## amorphous ternary oxide containing indium and zinc in a mole ratio of 1 to 2, O atom (neighbours Zn at 1.90 Å (which has 4 O), Zn at 2.01 Å (5 O), In at 2.10 Å (5 O)), quenched structure 1, no defects, broadening of 1 eV, energy axis shifted so the ZnO peak matches experiment
LAK with a full core hole on r2SCAN geometries results
remark: not checked against measurements; a learned potential made the glass
peak absorption cross section at the oxygen K edge (1st peak out of 4): 1.03 Mb
σ_peak (O K-edge, 2nd of 4 peaks): 0.57 Mb
O K-edge XAS peak height (absolute cross section, 3rd of 4 peaks): 0.58 Mb
absolute height of the 4th of 4 oxygen K-edge XAS peaks: 0.54 Mb

## BiSbTe3 (#10), gold interstitial, alloy with ordered site occupancies
r2SCAN+rVV10 with HSE06 band edges results
remark: a lower state may be missing; a further charge may be stable; this method missed its lab check
highest thermodynamically stable charge state: 1 e
lowest stable charge state q: 0.00 e

## Q³ α-cristobalite SiO2(101) surface (4.9 SiOH nm⁻²), band of the Hf-N stretch of NH bonded to C and Hf (one mode per cell) at the reacting site after the step O-HfCl3* + MeNH2 → O-HfCl2(NHMe)* + HCl (earlier: HfCl4 binds at O-H and loses Cl as HCl), cell covering 1.6 square nanometres
GGA-PBEsol results
remark: not checked against measurements; another conformer than in r2SCAN+rVV10; the product may have lower forms; less sure, as it couples to atoms that were held
per-cell infrared absorption intensity for light polarized normal to the surface: 3.9 km/mol

## amorphous indium gallium zinc oxide with an atomic ratio of In:Ga:Zn = 1:2:1, O atom (bonded to 1 In, 1 Ga and 1 Zn; 3.07 Å from the defect) at an O vacancy (charge 0; the missing O was bonded to 2 Ga and 1 Zn; nearest metals Zn at 1.6 Å, Ga at 1.7 Å, Ga at 2.3 Å, Ga at 2.8 Å and Zn at 3.7 Å)
LAK on r2SCAN geometries results
remark: such values missed their lab check; a learned potential made the glass
C_Q (e²qQ/h) of ¹⁷O: 3.38 MHz

## polar Pca2₁ Hf0.5Zr0.5O2 with cation-site fractions of 6.25% Al and 6.25% Ta, uniform cation-plane-crossing switching path through Pbcm (oxygen crosses), (001) film, ε_biax = 0%, one quasirandom Hf14Zr14Al2Ta2O64 cell
r2SCAN+rVV10 results
remark: not checked against measurements
energy barrier to polarisation reversal, ΔEb: 149.5 meV per formula unit
energy of the switched state relative to the initial state, with the dopant sites unchanged: 3.5 meV per formula unit
half the switched polarization along c: 74.2 μC/cm²

## α-alumina (#167), iridium at the aluminum position, q = -3, S = 1/2, approximately C1 symmetry
HSE results
remark: this charge is never the stable one
total spin population on the Al atoms: 0.05 electrons
total spin population on the Ir atoms: 0.69 electrons
total spin population on the O atoms: 0.26 electrons

## bilayer of WSiGeN4 (N-Si-N-W-N-Ge-N from the bottom) on WSiGeN4 (N-Ge-N-W-N-Si-N from the bottom) sliding from AbBcBbA BcCaCcB to AbBcBbA CaAbAaC stacking, site letters run upward through the stack, cations lowercase and anions uppercase
DFT-LDA results
remark: not checked against measurements; the LDA lacks long-range dispersion
interlayer binding energy Eb: 10.27 meV Å⁻²

## gaseous Sb(NEtMe)2(OH), name: bis(ethylmethylamido)(hydroxo)antimony
binary-encounter-Bethe (BEB) theory on Hartree-Fock orbitals with an ωB97M-V threshold results
remark: not checked against measurements
total ionization cross section at an incident electron energy of 8 eV: 0.0360 Å²
total ionization cross section at an incident electron energy of 10 eV: 0.533 Å²
total ionization cross section at an incident electron energy of 12 eV: 1.32 Å²
total ionization cross section at an incident electron energy of 15 eV: 3.32 Å²
total ionization cross section at an incident electron energy of 20 eV: 8.68 Å²
total ionization cross section at an incident electron energy of 30 eV: 17.0 Å²

## Ge(100)-(2×1) surface made up of H–Ge–Ge–SH dimers with all SH groups on one side of the row, band of the S-H stretch of weakly hydrogen-bonded SH bonded to Ge (one mode per cell) at the reacting site after the step S-H* + MoO2Cl2 → S-MoO2Cl* + HCl, cell covering 1.3 square nanometres
r2SCAN+rVV10 results
remark: the product may have lower forms
average length of the stretching bonds: 1.348 Å
bond-projected interatomic force constant in Cartesian coordinates: 24.3 eV/Å²
dHB(H···S): 2.72 Å

## zero-bias MIM junction of FE HfO2(111) (Pca2_1) with Ru(0001) on both sides, 6 cation planes thick, hcp Ru strained to fit the film, abrupt single-domain model, polarization counted from cubic fluorite, with 1/2 F added for each outermost cation at its top interface, polarized toward the top interface
PBEsol on r2SCAN+rVV10 geometries results
remark: not checked against measurements; includes any change in the interface's reconstruction
energy change from the stoichiometric interface (relative to F2 at 0 K, uncorrected): -3.39 eV per F added

## GaN(10-10) with one NH2 on each surface Ga atom and one H on each surface N atom, C atom (in C5H7O2, which has no bond to the surface; bonded to 3 H and C; one of 2 alike) of reacted acetylacetone (enol) (split into C5H7O2 (with no bond to the surface) and H (on N)), surface coverage 1.01 nm⁻²
HSE06 ΔSCF on r2SCAN+rVV10 geometries results
remark: not checked against measurements; other products may be lower
core-level C 1s binding-energy shift relative to C bonded to 3 H and C in gaseous Hacac, a mean over 2 such atoms: -1.68 eV

## W (Pm-3n), Os on W's site, the lowest of the inequivalent sites
PBEsol on r2SCAN geometries results
remark: not checked against measurements
dissolution energy of Os, referenced to bulk Os: -0.19 eV